Calculated properties

[HSE06 on r²SCAN geometries] a-InZnO (In:Zn = 5:1), O atom (bonded to 4 In at 2.14 to 2.27 Å), non-defective cell, melt-quench realization 6 (remark: such values missed their lab check; a learned potential made the glass): quadrupole coupling C_Q of ¹⁷O = 0.86 MHz